DFT results

InAlPAs (P3m1, trigonal)
functional: LDA
ΔEf: -0.34 eV/atom

KBiGe2P4 (I-4, tetragonal)
functional: PET-OMat-S (machine-learned potential)
ΔEf: 0.06 eV/atom

LiAg2Cl6 (P321, trigonal)
functional: PBEsol
ΔEf: -0.60 eV/atom

Ni3Sn2Bi2 (Cm, monoclinic)
functional: PET-OMat-S (machine-learned potential)
ΔEf: -0.08 eV/atom

LaBi2FeO6 (R3)
functional: r2SCAN
remark: doubtful: it includes the strain energy of another functional's geometry
ΔEf: -1.93 eV/atom

LaSc2BiO6 (R3, rhombohedral)
functional: PBEsol
ΔEf: -3.00 eV/atom

TaNbMo2 (C2/m, monoclinic)
functional: PBE
remark: doubtful: it includes the strain energy of another functional's geometry
ΔEf: -0.08 eV/atom

GaIn2N3 (P3m1, trigonal)
functional: LDA
remark: doubtful: it includes the strain energy of another functional's geometry
ΔEf: -0.48 eV/atom

cubic NaWO3
functional: LAK
remark: doubtful: it includes the strain energy of another functional's geometry
ΔEf: -2.33 eV/atom

Cu6Al5 (C2/c, monoclinic)
functional: PET-OMAD-S (machine-learned potential)
ΔEf: -0.12 eV/atom

Al2SeS (P-6m2)
functional: LDA
remark: doubtful: it includes the strain energy of another functional's geometry
ΔEf: -0.85 eV/atom

Zr2S3Se (P3m1, trigonal)
functional: PBE+D3(BJ)
ΔEf: -1.57 eV/atom

TiSnS4 (P2/m, monoclinic)
functional: PBE+D3(BJ)
ΔEf: -0.91 eV/atom

HfZr2TiO8 (P-42m, tetragonal)
functional: r2SCAN
remark: doubtful: it includes the strain energy of another functional's geometry
ΔEf: -3.70 eV/atom

MgPbO2 (P4mm, tetragonal)
functional: rev-vdW-DF2
ΔEf: -1.80 eV/atom

PbGeBi2 (R3m)
functional: PBE+D3(BJ)+SOC
remark: doubtful: it includes the strain energy of another functional's geometry
ΔEf: 0.19 eV/atom